Computed values

Task: estimate the DFT (PBEsol) result for cubic NaPtH₃ in Pm3̄m.
Answer: total magnetic moment per atom 0.0 Bohr magnetons per atom

Task: estimate the r²SCAN+rVV10 result for orthorhombic SnS in Pmn2₁.
Answer: formation energy from the elements -0.5 eV/atom
When SnS (Pnma) is measured, the formation enthalpy is -105 kJ/mol, or -0.544 eV/atom.